Calculated properties

rhombohedral Ag2WBr6 [R-3], under biaxial strain of -0.75% in the (0001) plane | r2SCAN-L | reflectance R at λ = 589 nm 21.27 % | 589 nm refractive index 2.314 | extinction coefficient at 589 nm 0.880 | 193 nm refractive index 2.260 | extinction coefficient at 193 nm 0.860